Task: estimate the r2SCAN meta-GGA result for AsCoTi [Pnma].
Answer: absorption of a small sphere in water (400 to 700 nm) 14 μm²/μm³ and absorption of a small sphere in water (700 to 1350 nm) 3.9 μm²/μm³

Task: estimate the r2SCAN meta-GGA result for C2TaTi2 [C2/c].
Answer: absorption of a small sphere in water (400 to 700 nm) 15 μm²/μm³ and absorption of a small sphere in water (700 to 1350 nm) 5.9 μm²/μm³

Task: estimate the r2SCAN meta-GGA result for Heusler Fe2SnTi.
Answer: absorption of a small sphere in water (400 to 700 nm) 12 μm²/μm³ and absorption of a small sphere in water (700 to 1350 nm) 5.3 μm²/μm³

Q: What does r2SCAN meta-GGA give for Si4VW [C2/m]?
A: The absorption of a small sphere in water (400 to 700 nm) is 5.3 μm²/μm³ and the absorption of a small sphere in water (700 to 1350 nm) is 5.2 μm²/μm³.

Task: estimate the r2SCAN meta-GGA result for Ag4InBi [F-43m].
Answer: absorption of a small sphere in water (400 to 700 nm) 13 μm²/μm³ and absorption of a small sphere in water (700 to 1350 nm) 4.5 μm²/μm³

Task: estimate the r2SCAN meta-GGA result for CuNbPt5 [P4/mmm].
Answer: absorption of a small sphere in water (400 to 700 nm) 6.3 μm²/μm³ and absorption of a small sphere in water (700 to 1350 nm) 3.7 μm²/μm³

Task: estimate the r2SCAN+rVV10 result for SbSe3Te [P2_1/m].
Answer: absorption of a small sphere in water (400 to 700 nm) 15 μm²/μm³ and absorption of a small sphere in water (700 to 1350 nm) 4.5 μm²/μm³

Task: estimate the r2SCAN meta-GGA result for AuCaLaPd [Amm2].
Answer: absorption of a small sphere in water (400 to 700 nm) 23 μm²/μm³ and absorption of a small sphere in water (700 to 1350 nm) 8.6 μm²/μm³

Task: estimate the r2SCAN meta-GGA result for TiV5W6 [Immm].
Answer: absorption of a small sphere in water (400 to 700 nm) 11 μm²/μm³ and absorption of a small sphere in water (700 to 1350 nm) 5.1 μm²/μm³

Q: What does r2SCAN meta-GGA give for CaLaPdSn2 [C2/m]?
A: The absorption of a small sphere in water (400 to 700 nm) is 17 μm²/μm³ and the absorption of a small sphere in water (700 to 1350 nm) is 5.7 μm²/μm³.

Q: What does r2SCAN meta-GGA give for Ge4Pt2Sr3 [C2/m]?
A: The absorption of a small sphere in water (400 to 700 nm) is 18 μm²/μm³ and the absorption of a small sphere in water (700 to 1350 nm) is 6.2 μm²/μm³.

Task: estimate the r2SCAN meta-GGA result for Ag5GaPd6 [Immm].
Answer: absorption of a small sphere in water (400 to 700 nm) 22 μm²/μm³ and absorption of a small sphere in water (700 to 1350 nm) 5.4 μm²/μm³

Q: What does r2SCAN meta-GGA give for BiPdTi [I4/mmm]?
A: The absorption of a small sphere in water (400 to 700 nm) is 16 μm²/μm³ and the absorption of a small sphere in water (700 to 1350 nm) is 6.3 μm²/μm³.

Q: What does r2SCAN meta-GGA give for AgGa5Zn4 [C2/m]?
A: The absorption of a small sphere in water (400 to 700 nm) is 5.5 μm²/μm³ and the absorption of a small sphere in water (700 to 1350 nm) is 1.7 μm²/μm³.

Task: estimate the r2SCAN meta-GGA result for Ba2PtIn3 [Cm].
Answer: absorption of a small sphere in water (400 to 700 nm) 19 μm²/μm³ and absorption of a small sphere in water (700 to 1350 nm) 6.0 μm²/μm³

Task: estimate the r2SCAN meta-GGA result for NiPdSe [Pnma].
Answer: absorption of a small sphere in water (400 to 700 nm) 21 μm²/μm³ and absorption of a small sphere in water (700 to 1350 nm) 4.8 μm²/μm³

Task: estimate the r2SCAN meta-GGA result for Al3La2Pd [R-3m].
Answer: absorption of a small sphere in water (400 to 700 nm) 16 μm²/μm³ and absorption of a small sphere in water (700 to 1350 nm) 3.9 μm²/μm³

Task: estimate the r2SCAN meta-GGA result for Th2Al7 [Pbam].
Answer: absorption of a small sphere in water (400 to 700 nm) 9.6 μm²/μm³ and absorption of a small sphere in water (700 to 1350 nm) 2.8 μm²/μm³

Q: What does r2SCAN meta-GGA give for Ge3La2MgZn4 [P-4m2]?
A: The absorption of a small sphere in water (400 to 700 nm) is 11 μm²/μm³ and the absorption of a small sphere in water (700 to 1350 nm) is 5.0 μm²/μm³.

Task: estimate the r2SCAN meta-GGA result for AlCu6Ga [Pmm2].
Answer: absorption of a small sphere in water (400 to 700 nm) 27 μm²/μm³ and absorption of a small sphere in water (700 to 1350 nm) 1.4 μm²/μm³

Task: estimate the r2SCAN meta-GGA result for Hf2IrRh [Cmcm].
Answer: absorption of a small sphere in water (400 to 700 nm) 14 μm²/μm³ and absorption of a small sphere in water (700 to 1350 nm) 4.5 μm²/μm³

Q: What does r2SCAN meta-GGA give for Ti5Ru6Sb [Immm]?
A: The absorption of a small sphere in water (400 to 700 nm) is 6.8 μm²/μm³ and the absorption of a small sphere in water (700 to 1350 nm) is 1.9 μm²/μm³.

Task: estimate the r2SCAN meta-GGA result for Zn5In [C2/m].
Answer: absorption of a small sphere in water (400 to 700 nm) 6.7 μm²/μm³ and absorption of a small sphere in water (700 to 1350 nm) 2.4 μm²/μm³

Q: What does r2SCAN meta-GGA give for AgAlLa [Imm2]?
A: The absorption of a small sphere in water (400 to 700 nm) is 20 μm²/μm³ and the absorption of a small sphere in water (700 to 1350 nm) is 5.2 μm²/μm³.